Calculations on a threefold-coordinated Si atom bonded to two O and one Si near the interface of SiO2 on Si0.75Ge0.25(110) strained to the in-plane lattice constant of Si (1.4 Å into the amorphous SiO2 from interface 1, total charge 0, reaction: Si-F + H2O → Si-OH + HF) with RPBE (remark: one path at one site in one model; an end point may not be fully relaxed; more than one step, with one saddle converged; the reactants have a lower arrangement; not checked against measurements) yield a forward barrier of 0.48 eV. With HSE06 on r2SCAN geometries, we obtain for an In atom (neighbours O at 2.07, 2.12, 2.20 and 2.23 Å; H at 1.78 Å; nearest metal Ga at 3.02 Å; 1.78 Å from the defect) at an O vacancy with one H 2.6 Å away (charge -1; as H on metal; the missing O was bonded to 3 In; the metals nearest to the vacant site are In at 1.5 Å, In at 2.0 Å, In at 2.3 Å, Ga at 3.1 Å and Zn at 3.2 Å) in amorphous 2:3:1 indium-gallium-zinc oxide (remark: such values missed their lab check, which had only other elements; a learned potential made the glass; metals trap two of the electrons, and in HSE06 such forms are almost never as stable as charge +1) a quadrupole coupling C_Q of ¹¹⁵In of -355 MHz and a field-gradient asymmetry η of 0.46. Calculations on O-vacancy defect in an a-Ga-Zn-O film composition of Ga:Zn = 1:5 (atomic) (150-atom sample no. 1) with r2SCAN + transition-state theory (remark: a learned potential made the glass; not checked against measurements) yield a log10 of the defect's diffusivity in cm²/s (at 100 °C, Fermi level at the conduction band minimum, with trapping at charge 0) of -20.5, a log10 of the defect's diffusivity in cm²/s (at 200 °C, Fermi level at the conduction band minimum, with trapping at charge 0) of -16.5, a log10 of the defect's diffusivity in cm²/s (at 300 °C, Fermi level at the conduction band minimum, with trapping at charge 0) of -13.8 and a log10 of the defect's diffusivity in cm²/s (at 400 °C, Fermi level at the conduction band minimum, with trapping at charge 0) of -12.0. Calculations on an O vacancy near the interface in Hf0.5Zr0.5O2/SiO2/Si(001) (0.9 Å into the amorphous SiO2 from interface 2, the first interface of SiO2 with Hf0.5Zr0.5O2, at a site bonded to 1 Si + 1 Zr) with HSE06 hybrid DFT (remark: one site in one model; a metastable level; this method missed its lab check) yield a transition level above valence band of Si (+1/0) of 0.02 eV, a transition level below conduction band of Si (+1/0) of 1.11 eV, a transition level above valence band of amorphous SiO2 (+1/0) of 3.56 eV, a transition level below conduction band of amorphous SiO2 (+1/0) of 3.91 eV, a transition level above valence band of amorphous Hf0.5Zr0.5O2 (+1/0) of 3.12 eV and a transition level below conduction band of amorphous Hf0.5Zr0.5O2 (+1/0) of 2.19 eV. Calculations on an In atom (neighbours O at 2.10, 2.11, 2.12, 2.13, 2.21 and 2.40 Å; nearest metal Ga at 3.13 Å; 4.81 Å from the defect) at an O vacancy (charge +1; the missing O was bonded to 1 In and 2 Ga; nearest metals Ga at 1.6 Å, In at 1.8 Å, Ga at 2.6 Å, Ga at 3.3 Å and In at 3.4 Å) in a-InGaO (In:Ga = 1:2) with HSE06 on r2SCAN geometries (remark: not checked against measurements; a learned potential made the glass; this method's Ga and In couplings were 30 to 70% too small in two measured radicals; the isotropic part lacks core polarization; this form is never the stable one in HSE06) yield an isotropic ¹¹⁵In hyperfine coupling of 56.0 MHz, a principal ¹¹⁵In hyperfine value (smallest in size) of 52.9 MHz, a principal ¹¹⁵In hyperfine value (middle in size) of 53.3 MHz and a principal ¹¹⁵In hyperfine value (largest in size) of 61.7 MHz. With HISS, we obtain for the Mn_{Ga}–Sn_{Ga} complex in gallium(III) nitride (net spin 3 μB at charge +2 and 4 μB at charge +1) (remark: the pair isn't bound at some charges; such values missed their lab check) an emission width at 0 K (electron capture at charge +2) of 0.51 eV. With HSE06 hybrid DFT, we obtain for an O atom (bonded to 2 Ga at 1.85 to 1.90 Å and 1 Al at 1.89 Å; 1.9 Å from the defect's centre; 0.1 Å into the amorphous Al2O3 from the interface) at a Ga dangling bond (backed by two As and one O) (charge +1; 1.1 Å into the GaAs from the interface) in a stack of Ga-terminated GaAs(001) capped with Al2O3 (remark: one small model of the interface) an intrinsic-atomic-orbital (IAO) charge of O (ground state) of -0.77 e. With r2SCAN + Landauer transport, we obtain for Ti at the [1-10]-tilt Σ11 (332) symmetric grain boundary in fcc Al (substituting for Al, 0.89 solute atoms per nm²) (remark: this method missed its lab check on pure metals' clean boundaries; may not be converged) a specific resistance added to the clean boundary's of 0.090 fΩ m², a specific resistance of 0.457 fΩ m², a mean electron reflection probability of 38.8 % and a Landauer conductance per area of 0.8503 ×10¹⁵ S/m². Calculations on an ordered monolayer of the carboxylic acid C19H38O2 (R-COOH → RCOO* + ½ H2, R = octadecyl) on bare CoSi2(111), ending in a Si-Co-Si trilayer (5.47 molecules per nm², 2 per cell) with rev-vdW-DF2 (remark: this kind of calculation missed its lab check) yield a monolayer thickness (from the uncoated surface's top atom to the molecules', not counting H) of 20.7 Å. With r2SCAN+rVV10//rev-vdW-DF2, we obtain for the reaction Ru(CH2CHCHCH2)(PhEt)* → Ru(PhEt)* + CH2CHCHCH2* on Ru(0001) precovered with 7.5 O per nm² (1.59 nm² cell, PhEt: ethylbenzene) (remark: the same calculation in rev-vdW-DF2 missed its lab check on clean surfaces' barriers; an adsorbate's ring lies on the surface, and has nearly left its metal; an adsorbed state may be short-lived; the barrier may be far too high, as the path may not begin at the reactant's lowest pose; DFT didn't follow the whole path; the saddle is mainly another motion than the bond's breaking) an activation barrier from the adsorbed reactant of 2.47 eV. With r2SCAN+rVV10, we obtain for Mg/W co-substituted wurtzite GaN with cation-site fractions of 12.5% Mg and 4.17% W (stress-free, one quasi-random Ga40Mg6W2N48 cell, uniform polarization reversal through the layered hexagonal structure) (remark: not checked against measurements) a switching barrier of 333.6 meV per formula unit, an energy of the reversed state relative to the start, with the dopants left in place of 5.6 meV per formula unit and a spontaneous polarization (half the charge switched along c) of 129.7 μC/cm². With ωB97M-V with measured sublimation enthalpies, we obtain for the reaction W(C6H6)2(g) + 12 HCOOH(g) → W(s) + 24 CO(g) + 18 H2(g) (remark: this method missed its lab check) a reaction enthalpy at 298 K of 16.22 eV. Calculations on the Ca_{Al}–V_{N} complex in aluminum nitride (charge -1, spin 1/2, about C1 symmetry, nucleus: Al with 4 N at 1.89 to 1.91 Å, 3.02 Å from the atom with the most spin) with PBEsol on HSE06 geometries yield a quadrupole coupling eQVzz/h of ²⁷Al of 1.76 MHz and a net spin on the atom (in its Voronoi cell) of 0.008 electrons. Calculations on a Ge atom (in F2Ge; bonded to 2 F, and to 2 O of the surface) of the adsorbed product of the step O-H* + O-GeF3* → (O)2GeF2* + HF (earlier: GeF4 binds at O-H and loses F as HF) on am-SiO2 with a surface OH concentration of 4.1 per nm² (coverage 0.69 per nm²) with PBEsol ΔSCF on r2SCAN+rVV10 geometries (remark: its lab check passed, but had no case like this; one small patch, and a learned potential made the glass; the surface is metastable, as it has a lower form; a 3p hole stands in for the 3d one; the product may have lower forms) yield a core-level Ge 3d5/2 binding energy (from the vacuum level of the adsorbate-free surface, calibrated to one measured line) of 39.25 eV. Calculations on the reaction Si3H8* → SiH3SiH2SiH2* + H* on Si-terminated tetragonal MoSi2(112) precovered with 14.5 F per nm² (1.24 nm² cell) with RPBE//rev-vdW-DF2 (remark: the layer has a lower arrangement that the search missed; the barrier may be far too high, as the path may not begin at the reactant's lowest pose; the surface itself rearranges; counts from the reactant's rearranged layer; the top may be too high, as its layer is in a higher form than the reactant's; may include a further rebuilding of the surface) yield an energy of the transition state relative to the gas-phase reactant of 2.49 eV and an energy of the transition state less that on the clean surface, both relative to the gas of 1.75 eV. Calculations on the Si_{As}–V_{As} complex in gallium(III) arsenide (charge -1, spin 1/2, about C1 symmetry, nucleus: Si with 4 Ga at 2.35 to 2.41 Å, part of the defect, 4.6 Å from the atom with the most spin) with HSE06 hybrid DFT (remark: this charge is never the stable one; the isotropic part lacks core polarization) yield an isotropic ²⁹Si hyperfine coupling a of 0.25 MHz and an axial ²⁹Si hyperfine coupling b (A∥ = a + 2b) of -0.39 MHz.